Simulation summary

According to rSCAN, VTaGe (P-62m) has an electronic DOS in a window of about ±0.4 eV centered on the Fermi energy of 0.360 states/eV per atom, a spin polarisation of the electronic states near the Fermi level of -18.40 % and a maximum local spin moment of 1.402 μB. According to r²SCAN, Zn_Ni in tetragonal Pt₅NiP (P4/mmm, tetragonal) (1 out of 4) (remark: doubtful: the cells may be in different spin or electronic states, so their differences needn't come from the stated change) has a total magnetic moment per cell of 5.617 μB. According to r²SCAN+D3(BJ)+SOC, hexagonal ZrPdAg (P6₃/mmc, hexagonal) (remark: doubtful: it includes the strain energy of another functional's geometry) has a formation energy of -0.42 eV/atom. According to HISS, a (110) thin film of MgScRhPd (ca. 11 Å thick, outermost magnesium exchanged for lithium) has a theoretical E_gap of 0.00 eV. According to HSE, orthorhombic Mg₃RuPd₂InGe₂ (Amm2, orthorhombic) has a bulk elastic modulus of 105 GPa. According to HSE12s, the (10-11) surface of Mg3Zr2 (R-3m) (11.0 Å film) (remark: doubtful: it includes the strain energy of another functional's geometry) has a surface energy γ of 1.29 J/m2. At the rVV10 level, a 2D slab of monoclinic ScGe₂Sb₃Te₈ (Cm, monoclinic) (2-layer slab) shows a theoretical E_gap of 0.00 eV. According to GGA-PBEsol, the (100) facet of tetragonal KHBr₂ (I4/mcm, tetragonal) (10.9 Å thin film) has a CBM depth below vacuum of 2.23 eV. According to HSE, the (110) facet of tetragonal BeCdO₂ (I-42d, tetragonal) (4.9 Å thin film) has a theoretical smallest valence-to-conduction band gap at the same k-point of 3.395 eV. According to HSEsol, the (001) facet of orthorhombic MgPd₂As (Pnma, orthorhombic) (14.0 Å thin film) has an electronic DOS in a window of about ±0.2 eV centered on the Fermi energy of 0.328 states/eV per atom. According to r²SCAN, tetragonal BaSr₂AlO (P4/mmm, tetragonal) has an average volume per atom of 29.2 Å^3/atom. At the r²SCAN level, As_Te (site 1 of 6) in trigonal Mg₂HgZn₃Te₆ (P3m1, trigonal) (1 out of 18) shows a theoretical largest spacing between adjacent energy levels near the Fermi level of 1.094 eV and a theoretical electronic gap between occupied and empty levels of 0.000 eV. At the r²SCAN+SOC level, monoclinic Sc₄AsTe₄ (C2/m, monoclinic) (remark: doubtful: it includes the strain energy of another functional's geometry) shows a formation energy of -1.49 eV/atom. At the optPBE-vdW level, V_Ir[0] (next to 6 La and 1 Ni) in rhombohedral La₆Ir₂PtNi (R3, rhombohedral) (30-atom supercell, elemental reference states) (remark: doubtful: it includes the strain energy of another functional's geometry) shows an energy of formation of 2.02 eV. According to SOGGA, V_Ti[0] (site 3 of 4) in monoclinic Ti₅Nb₃C₄ (Cm, monoclinic) (simulation box of 24 atoms) has an electronic DOS in a window of about ±0.4 eV centered on the Fermi energy of 0.579 states/eV per atom. According to optB88-vdW, the (100) facet of tetragonal BaGaAl (P4/nmm, tetragonal) (11.1 Å thin film) has a vacuum work function of 2.95 eV.